First-principles data

Crystal & Case & Theory & Remark & ¹⁷O C_Q [MHz] \\
\hline
amorphous InGaZnO4 of low density (5.53 g/cm³) & O atom (bonded to 3 In and 1 Ga; 3.80 Å from the defect) at interstitial H (charge +1; as a hydroxyl; nearest metals Zn at 2.4 Å, Ga at 2.5 Å, Ga at 2.5 Å, In at 2.6 Å and In at 3.0 Å) & HSE06 on r²SCAN geometries & such values missed their lab check; a learned potential made the glass & 2.90 \\